Calculations on Ni2NbSn [Fm-3m] with r2SCAN yield a theoretical density of 9.40 g cm⁻³, a signed distance to the hull of all other phases (positive above) of 88 meV atom⁻¹, a cohesive energy Ec of 4.95 eV atom⁻¹ and a density of states at the Fermi level of 0.51 per eV per atom. Measurements on Ni2NbSn (Fm-3m) find a density of 9.34 g/cm³ (AlCu2Mn type, powder, X-ray density).

With r2SCAN, we obtain for Ga2GeSe [I-42d] a theoretical density of 5.09 g cm⁻³, a signed distance to the hull of all other phases (positive above) of -6 meV atom⁻¹ and a cohesive energy Ec of 3.37 eV atom⁻¹.